{"compound": "tetragonal cesium rubidium calcium phosphide (CsRbCa2P2)", "space_group": "P4mm, #99", "method": "HSE06", "conduction-band effective mass [m_0]": 0.27}